the tetragonal C4NbTa2W(110) surface in P4mm, no. 99 (d_slab = 8.8 Å) was studied in PBEsol, where its surface energy γ equals 1.7 J/m^2.
The (100) facet of monoclinic gallium diiodide (GaI2) in C2, no. 5 (d_slab = 8.2 Å) was studied in PBEsol, where its VBM depth below vacuum equals 6.3 eV.
Within r2SCAN+D3(BJ), the orthorhombic CuGa6Pd5(010) surface in Cmmm, no. 65 (d_slab = 6.5 Å) is found to have a surface energy γ of 1.2 J/m^2.
Neutral interstitial O in triclinic N6Nb2TiZr3 in P1, no. 1 (relative to the pure elements, supercell of 24 atoms) was studied in r²SCAN, where its defect formation enthalpy ΔH_f equals 0.0 eV.
A Zn atom occupying an Al lattice site in cubic AlIrNiZr in F-43m, no. 216 (1 of 8 replaced) was studied in r²SCAN, where its average DOS within approximately ±0.4 eV of the Fermi level equals 0.620 states/eV per atom.
An Ag atom occupying a Pd lattice site (next to 3 Co, 3 Ni and 6 Pd) in rhombohedral CoNi4Pd2 in R3m, no. 160 (dopant: Ag, 12.5%) was studied in r²SCAN, where its average DOS within approximately ±0.4 eV of the Fermi level equals 0.993 states/eV per atom, its spin polarization around the Fermi energy equals -69.29 %, its total magnetization of the cell equals 21.39 Bohr magnetons and its largest on-site spin moment equals 2.007 Bohr magnetons.
tetragonal GeHgK2Se4 in I-42m, no. 121 was studied in PET-OMat-S+D3(BJ) (machine-learned potential), where its single-crystal elastic constant C44 equals 9.01 GPa, its polycrystalline Poisson's ratio ν (Hill average) equals 0.281, its longitudinal acoustic velocity (polycrystalline average) equals 2.842 km s⁻¹, its polycrystalline transverse sound velocity equals 1.569 km s⁻¹ and its elastic Debye temperature θ_D equals 173.3 K.
Within PET-OMAD-S (machine-learned potential), a neutral vacancy on the Mo sublattice in rhombohedral BaMo6Te8 in R-3, no. 148 (relative to the pure elements, supercell of 30 atoms) is found to have a defect formation enthalpy ΔH_f of 2.0 eV.
Within r²SCAN, a Zr atom occupying an Y lattice site in rhombohedral Al2N4ScY in R3m, no. 160 (1 of 4 replaced) is found to have a ΔE_sub of -0.6 eV.
tetragonal Al4AuLa2Pt3 in P-4m2, no. 115 was studied in r2SCAN+SOC, where its average DOS within approximately ±0.4 eV of the Fermi level equals 0.621 states/eV per atom.
the orthorhombic Bi3S6Sb(100) surface in Cmc2_1, no. 36 (d_slab = 10.9 Å) was studied in r²SCAN (remark: doubtful: the cells may differ in a second way, such as a distortion that only some of them made, so their differences needn't come from the stated change), where its surface energy γ equals 0.1 J/m^2.
Within HSE06, the tetragonal Ag2Si2Yb(100) surface in I4/mmm, no. 139 (d_slab = 4.1 Å) is found to have a calculated VBM–CBM gap of 0.0 eV.
A thin film exposing the (10-10) face of AgHf6Sb2 (thickness t ≈ 13 Å (ordered-cell indices)) was studied in r²SCAN, where its work function Φ equals 4.0 eV.
Within HISS+SOC, AuCuGa2O4 in P-6m2 is found to have a calculated VBM–CBM gap of 2.1 eV.
Within r2SCAN+rVV10, Na substituting for Nb in Sr2AlNbO6 in Fm-3m (1 in 4) is found to have a total magnetization of the cell of 3.96 Bohr magnetons and a largest on-site spin moment of 0.382 Bohr magnetons.
Within HSE06, the tetragonal Co5Ga2Mn(100) surface in I4/mmm, no. 139 (d_slab = 8.0 Å) is found to have an average DOS within approximately ±0.2 eV of the Fermi level of 0.228 states/eV per atom, a spin polarization around the Fermi energy of 9.98 % and a largest on-site spin moment of 4.035 Bohr magnetons.